Simulation summary

Q: What does r2SCAN+rVV10 give for Mg3S4V (space group R-3m)?
A: The shear modulus is 61 GPa and the Young's modulus is 148 GPa.

Q: What does r2SCAN give for the (100) surface of Cu2ZnSe2 (space group P-4m2) (remark: perhaps lowered by a distortion)?
A: The surface energy is 0.22 J/m².

Q: What does r2SCAN give for ThSiO4 (thorium silicate) (space group P2_1/c)?
A: The magnetic moment is 0.00 μB per atom.

Task: estimate the r2SCAN result for Ti2MnRh (space group Fm-3m).
Answer: density 7.61 g/cm³, cohesive energy 5.03 eV/atom and states at Fermi level 0.235 per eV per atom